Calculated properties

At the r2SCAN level, BeZnS₂ in I-42d shows a high-frequency dielectric constant of 5.23, an ionic contribution to the dielectric constant of 2.79, a real part of the refractive index of 2.29, a n_max − n_min of 0.029, an electronic zero-frequency reflectivity R(0) of 0.153 and a clamped-ion polarisability of 9.39 Å³ per formula unit.

According to HSE06, Al₄BaO₇ in C2/c has a high-frequency dielectric constant of 2.64, a real part of the refractive index of 1.63, a n_max − n_min of 0.034, an electronic zero-frequency reflectivity R(0) of 0.057 and a clamped-ion polarisability of 14.0 Å³ per formula unit.

At the r2SCAN+U and HSE06 level, RhNiF₄ in P-1 shows a high-frequency dielectric constant of 3.37, an ionic contribution to the dielectric constant of 2.91, a real part of the refractive index of 1.84, a n_max − n_min of 0.299, an electronic zero-frequency reflectivity R(0) of 0.087 and a clamped-ion polarisability of 7.34 Å³ per formula unit.

At the HSE06 level, Ge(SeO3)2 in Pa-3 shows a high-frequency dielectric constant of 3.37, a real part of the refractive index of 1.84, a n_max − n_min of 0.000, an electronic zero-frequency reflectivity R(0) of 0.087 and a clamped-ion polarisability of 12.5 Å³ per formula unit.